Simulation summary

| Crystal | Space group | System | Method | Remark | Formation energy [eV] |
|---|---|---|---|---|---|
| In4AsSb3 | I-42m | Sb_As^{0} defect, supercell size: 32 atoms, reference: pure elements | SG4 | - | 0.27 |
| GaB4P4Sb | Imm2 | V_B^{0} defect (site 3 of 4), supercell size: 50 atoms, reference: pure elements | r2SCAN+SOC | doubtful: it includes the strain energy of another functional's geometry | 3.06 |
| K2H2VOF5 | C2/c | v_O^{0} defect, supercell size: 44 atoms, reference: pure elements | PBEsol | - | 3.91 |
| TiWB2 | Amm2 | W_Ti^{0} defect, supercell size: 28 atoms, reference: pure elements | r2SCAN+SOC | - | 1.49 |
| Pt5SSe8Te | P3m1 | V_Pt^{0} defect (site 2 of 5), supercell size: 45 atoms, reference: pure elements | PET-MAD-S 1.6 (machine-learned potential) | doubtful: it includes the strain energy of another functional's geometry | 3.51 |
| MgB | R-3m | neutral B vacancy, 52-atom cell, B-rich | HSE06 | doubtful: it includes the strain energy of another functional's geometry | 2.65 |
| Hf3ZrTiN5 | R3m | V_Zr^{0} defect, supercell size: 40 atoms, reference: pure elements | r2SCAN+SOC | doubtful: it includes the strain energy of another functional's geometry | 1.99 |
| SrPdF6 | R-3 | Pd_i^{0} defect, supercell size: 32 atoms, reference: pure elements | PBEsol | doubtful | 1.83 |